According to r2SCAN+rVV10, SrAgBi2 (I4/mmm) (remark: metallic, and in good metals electrons carry most of the heat) has a bulk over shear modulus of 2.41, a longitudinal sound speed of 2.68 km/s, a transverse sound speed of 1.39 km/s, a mean sound speed of 1.55 km/s, a Debye temperature of 151 K and a minimum lattice thermal conductivity of 0.32 W/(m K). According to r2SCAN, RhBa₂N₂ (I4/mmm, No. 139) has a bulk over shear modulus of 2.80, a longitudinal sound speed of 3.92 km/s, a transverse sound speed of 1.93 km/s, a mean sound speed of 2.17 km/s, a Debye temperature of 229 K and a minimum lattice thermal conductivity of 0.54 W/(m K). According to r2SCAN, MoCrIr2 (Pmm2) (remark: metallic, and in good metals electrons carry most of the heat) has a bulk over shear modulus of 1.78, a longitudinal sound speed of 5.62 km/s, a transverse sound speed of 3.19 km/s, a mean sound speed of 3.54 km/s, a Debye temperature of 436 K and a minimum lattice thermal conductivity of 1.1 W/(m K). At the r2SCAN level, GaSc₄C₂S (P6̄m2, No. 187) (remark: metallic, and in good metals electrons carry most of the heat) shows a bulk over shear modulus of 1.51, a longitudinal sound speed of 7.22 km/s, a transverse sound speed of 4.28 km/s, a mean sound speed of 4.74 km/s, a Debye temperature of 555 K and a minimum lattice thermal conductivity of 1.4 W/(m K). According to r2SCAN, Al₂NiSc₆ (P6̄2m, No. 189) (remark: metallic, and in good metals electrons carry most of the heat) has a bulk over shear modulus of 1.81, a longitudinal sound speed of 6.21 km/s, a transverse sound speed of 3.50 km/s, a mean sound speed of 3.90 km/s, a Debye temperature of 421 K and a minimum lattice thermal conductivity of 0.97 W/(m K). At the r2SCAN level, Ag₃Mg₄ (I4/mmm, No. 139) (remark: metallic, and in good metals electrons carry most of the heat) shows a bulk over shear modulus of 2.04, a longitudinal sound speed of 4.41 km/s, a transverse sound speed of 2.40 km/s, a mean sound speed of 2.68 km/s, a Debye temperature of 301 K and a minimum lattice thermal conductivity of 0.73 W/(m K). According to r2SCAN+U+rVV10, NiMn2O6 (C2/m) has a bulk over shear modulus of 1.53, a longitudinal sound speed of 5.58 km/s, a transverse sound speed of 3.30 km/s, a mean sound speed of 3.65 km/s, a Debye temperature of 502 K and a minimum lattice thermal conductivity of 1.4 W/(m K). According to r2SCAN, AlCuCoZr (F4̄3m, No. 216) (remark: metallic, and in good metals electrons carry most of the heat) has a bulk over shear modulus of 2.02, a longitudinal sound speed of 5.85 km/s, a transverse sound speed of 3.19 km/s, a mean sound speed of 3.56 km/s, a Debye temperature of 433 K and a minimum lattice thermal conductivity of 1.1 W/(m K).